DFT results

crystal	symmetry	method	remark	result
tetragonal intermetallic CoPt$_3$Ni$_4$	P4/mmm	EAM (force field)	-	G$_{VRH}$ 54.40 GPa; E$_{VRH}$ 149.2 GPa; C$_{11}$ 281.5 GPa; C$_{12}$ 139.4 GPa; C$_{13}$ 177.4 GPa; C$_{33}$ 204.0 GPa
C12H18Cd2Cl4N6S2	P-1	rVV10	-	G$_{VRH}$ 4.78 GPa; E$_{VRH}$ 12.99 GPa; Poisson's ratio ν$_H$ in the Hill approximation 0.361
monoclinic Zr$_2$TiPd$_2$Ni$_2$As$_4$	Pm	PET-OMat-S+D3(BJ) (machine-learned potential)	-	G$_{VRH}$ 62.66 GPa; E$_{VRH}$ 163.9 GPa; Poisson's ratio ν$_H$ in the Hill approximation 0.308; longitudinal sound velocity v$_l$ (polycrystalline) 5.311 km/s; shear sound speed (polycrystalline) 2.797 km/s; Debye characteristic temperature from elastic data 367.9 K
tetragonal MgAu$_5$P (magnesium gold phosphide)	P4/mmm	PET-OMat-S (machine-learned potential)	-	G$_{VRH}$ 15.87 GPa; E$_{VRH}$ 45.40 GPa; C$_{11}$ 136.0 GPa; C$_{12}$ 91.58 GPa; C$_{13}$ 97.15 GPa; C$_{33}$ 129.0 GPa
naldrettite (Pd$_2$Sb)	-	MACE-MPA-0 (machine-learned potential)	-	G$_{VRH}$ 32.65 GPa; E$_{VRH}$ 89.56 GPa; Poisson's ratio ν$_H$ in the Hill approximation 0.372; longitudinal sound velocity v$_l$ (polycrystalline) 3.950 km/s; shear sound speed (polycrystalline) 1.785 km/s; Debye characteristic temperature from elastic data 228.3 K
hexagonal CsHF$_2$	P6$_3$/mmc	Hartree-Fock	-	G$_{VRH}$ 2.54 GPa; E$_{VRH}$ 7.18 GPa; C$_{11}$ 19.01 GPa; C$_{12}$ 10.27 GPa; C$_{13}$ 10.38 GPa
hexagonal intermetallic Co$_7$Ni	P-6m2	MACE-MPA-0 (machine-learned potential)	-	G$_{VRH}$ 98.01 GPa; E$_{VRH}$ 254.1 GPa; C$_{11}$ 348.9 GPa; C$_{12}$ 155.0 GPa; C$_{13}$ 113.5 GPa; C$_{33}$ 407.1 GPa
tetragonal Ta$_2$Ti$_2$BiSb (tantalum titanium bismuth antimonide)	I4mm	PET-MAD-S 1.6 (machine-learned potential)	-	G$_{VRH}$ 22.54 GPa; E$_{VRH}$ 62.55 GPa; C$_{11}$ 114.1 GPa; C$_{12}$ 61.44 GPa; C$_{13}$ 82.81 GPa; C$_{33}$ 195.5 GPa
orthorhombic B$_3$AlAs$_4$	Amm2	r2SCAN meta-GGA	-	G$_{VRH}$ 87.44 GPa; E$_{VRH}$ 208.3 GPa; Poisson's ratio ν$_H$ in the Hill approximation 0.191; Vickers hardness (empirical model) 13.20 GPa; longitudinal sound velocity v$_l$ (polycrystalline) 7.021 km/s
Hf2ZrCo3	P4/mmm	DFT (PBEsol)	-	G$_{VRH}$ 43.95 GPa; E$_{VRH}$ 120.4 GPa; C$_{11}$ 200.3 GPa; C$_{12}$ 109.6 GPa; C$_{13}$ 140.3 GPa; C$_{33}$ 215.5 GPa
tetragonal V$_3$WC$_4$ (vanadium tungsten carbide)	P4/mmm	HSE06 hybrid DFT	doubtful	G$_{VRH}$ 250.2 GPa; E$_{VRH}$ 609.0 GPa; C$_{33}$ 736.8 GPa; Poisson's ratio ν$_H$ in the Hill approximation 0.217; longitudinal sound velocity v$_l$ (polycrystalline) 8.904 km/s; shear sound speed (polycrystalline) 5.351 km/s
CaGa2Po4	I422	PET-MAD-S 1.6 (machine-learned potential)	-	G$_{VRH}$ 12.62 GPa; E$_{VRH}$ 32.69 GPa; C$_{11}$ 33.00 GPa; C$_{12}$ 24.13 GPa; C$_{13}$ 16.90 GPa; C$_{33}$ 62.56 GPa
Co3Ga2Al2	R-3m	PET-OMat-S (machine-learned potential)	-	G$_{VRH}$ 74.54 GPa; E$_{VRH}$ 190.3 GPa; C$_{11}$ 256.2 GPa; C$_{12}$ 94.14 GPa; C$_{13}$ 78.81 GPa; C$_{33}$ 260.0 GPa
ZrScFe7	Cm	MACE-MPA-0 (machine-learned potential)	-	G$_{VRH}$ 53.06 GPa; E$_{VRH}$ 141.4 GPa; Poisson's ratio ν$_H$ in the Hill approximation 0.333; longitudinal sound velocity v$_l$ (polycrystalline) 5.497 km/s; shear sound speed (polycrystalline) 2.753 km/s; Debye characteristic temperature from elastic data 382.5 K
cubic intermetallic TiCoCuZn	F-43m	GAM	doubtful	G$_{VRH}$ 55.72 GPa; E$_{VRH}$ 143.6 GPa; C$_{11}$ 143.6 GPa; C$_{12}$ 98.04 GPa; C$_{44}$ 99.86 GPa; Poisson's ratio ν$_H$ in the Hill approximation 0.289
tetragonal intermetallic LuLiSn$_2$	P4/nmm	PET-OMAD-S (machine-learned potential)	-	G$_{VRH}$ 27.15 GPa; E$_{VRH}$ 69.37 GPa; C$_{11}$ 85.79 GPa; C$_{12}$ 57.46 GPa; C$_{13}$ 33.99 GPa; C$_{33}$ 61.94 GPa
orthorhombic Li$_3$BrI$_2$	Imm2	PET-OMat-S (machine-learned potential)	-	G$_{VRH}$ 5.77 GPa; E$_{VRH}$ 15.45 GPa; Poisson's ratio ν$_H$ in the Hill approximation 0.340; longitudinal sound velocity v$_l$ (polycrystalline) 2.722 km/s; shear sound speed (polycrystalline) 1.341 km/s; Debye characteristic temperature from elastic data 143.3 K
trigonal ordered Hf$_{1.5}$Zr$_{0.5}$SiTe	P3m1	MACE-MPA-0 (machine-learned potential)	-	G$_{VRH}$ 71.55 GPa; E$_{VRH}$ 171.6 GPa; C$_{11}$ 159.8 GPa; C$_{12}$ 45.14 GPa; C$_{13}$ 66.63 GPa; C$_{33}$ 186.8 GPa
orthorhombic C$_2$N$_2$S$_3$	Pnma	rVV10	-	G$_{VRH}$ 6.84 GPa; E$_{VRH}$ 17.65 GPa; Poisson's ratio ν$_H$ in the Hill approximation 0.290
rhombohedral Y$_5$Ti$_3$N$_8$ (yttrium titanium nitride)	R-3m	PET-MAD-S 1.6 (machine-learned potential)	-	G$_{VRH}$ 139.7 GPa; E$_{VRH}$ 334.7 GPa; C$_{11}$ 361.4 GPa; C$_{12}$ 94.08 GPa; C$_{13}$ 90.81 GPa; C$_{33}$ 386.7 GPa
tetragonal intermetallic Sc$_3$CoAg$_2$	P4/mmm	PET-OMat-S (machine-learned potential)	-	G$_{VRH}$ 32.91 GPa; E$_{VRH}$ 87.78 GPa; C$_{11}$ 126.1 GPa; C$_{12}$ 61.73 GPa; C$_{13}$ 76.91 GPa; C$_{33}$ 108.6 GPa
tetragonal LiZn$_2$AlSe$_4$ (lithium zinc aluminum selenide)	I-4	DFT (PBEsol)	-	G$_{VRH}$ 22.89 GPa; E$_{VRH}$ 59.99 GPa; C$_{11}$ 71.62 GPa; C$_{12}$ 43.55 GPa; C$_{13}$ 42.51 GPa
monoclinic intermetallic Au$_4$Ag$_2$Cd$_3$	C2/m	PET-OMAD-S (machine-learned potential)	-	G$_{VRH}$ 24.43 GPa; E$_{VRH}$ 68.23 GPa; Poisson's ratio ν$_H$ in the Hill approximation 0.396; longitudinal sound velocity v$_l$ (polycrystalline) 3.216 km/s; shear sound speed (polycrystalline) 1.332 km/s; Debye characteristic temperature from elastic data 171.3 K
tetragonal intermetallic MgYAg$_2$	P4/mmm	PET-OMat-S (machine-learned potential)	-	G$_{VRH}$ 19.74 GPa; E$_{VRH}$ 53.11 GPa; C$_{11}$ 63.42 GPa; C$_{12}$ 48.03 GPa; C$_{13}$ 54.72 GPa; C$_{33}$ 86.26 GPa
tetragonal intermetallic SrZn$_2$Ga$_2$	P4/nmm	MACE-MPA-0 (machine-learned potential)	-	G$_{VRH}$ 26.82 GPa; E$_{VRH}$ 67.10 GPa; C$_{11}$ 81.71 GPa; C$_{12}$ 15.28 GPa; C$_{13}$ 34.73 GPa; C$_{33}$ 72.39 GPa
tetragonal Ag$_2$MnGeSe$_4$	I-42m	r2SCAN meta-GGA	-	G$_{VRH}$ 14.10 GPa; E$_{VRH}$ 38.89 GPa; C$_{11}$ 64.00 GPa; C$_{12}$ 48.58 GPa; C$_{13}$ 46.86 GPa; C$_{33}$ 70.35 GPa
Ba2SnAs2	Immm	MACE-MPA-0 (machine-learned potential)	-	G$_{VRH}$ 19.63 GPa; E$_{VRH}$ 50.28 GPa; Poisson's ratio ν$_H$ in the Hill approximation 0.281; longitudinal sound velocity v$_l$ (polycrystalline) 3.352 km/s; shear sound speed (polycrystalline) 1.850 km/s; Debye characteristic temperature from elastic data 194.4 K
orthorhombic BaLaNS	Pca2$_1$	MACE-MPA-0 (machine-learned potential)	-	G$_{VRH}$ 23.79 GPa; E$_{VRH}$ 60.43 GPa; Poisson's ratio ν$_H$ in the Hill approximation 0.270; longitudinal sound velocity v$_l$ (polycrystalline) 4.015 km/s; shear sound speed (polycrystalline) 2.253 km/s; Debye characteristic temperature from elastic data 244.2 K
trigonal ordered Mg$_{0.5}$Hg$_{0.5}$S$_{0.25}$Te$_{0.75}$	P3m1	DFT (PBEsol)	-	G$_{VRH}$ 11.60 GPa; E$_{VRH}$ 31.81 GPa; C$_{11}$ 56.82 GPa; C$_{12}$ 35.79 GPa; C$_{13}$ 29.46 GPa; C$_{33}$ 68.74 GPa
rhombohedral In$_5$N$_4$Sb	R3m	MACE-MPA-0 (machine-learned potential)	-	G$_{VRH}$ 20.81 GPa; E$_{VRH}$ 55.12 GPa; C$_{11}$ 118.5 GPa; C$_{12}$ 59.71 GPa; C$_{13}$ 17.36 GPa; C$_{33}$ 73.93 GPa
trigonal Ba$_2$PbBr$_3$I$_3$	P3	PET-OMAD-S (machine-learned potential)	-	G$_{VRH}$ 12.79 GPa; E$_{VRH}$ 33.55 GPa; highest zone-center phonon frequency of the computed cell 125.0 1/cm; relative energy vs. P-62m ordering -3.972 meV/atom; Poisson's ratio ν$_H$ in the Hill approximation 0.311; longitudinal sound velocity v$_l$ (polycrystalline) 2.797 km/s
tetragonal TlCuSe (thallium copper selenide)	P4/nmm	r²SCAN+rVV10	-	G$_{VRH}$ 8.21 GPa; E$_{VRH}$ 22.89 GPa; C$_{11}$ 57.65 GPa; C$_{12}$ 20.95 GPa; C$_{13}$ 32.17 GPa; C$_{33}$ 39.56 GPa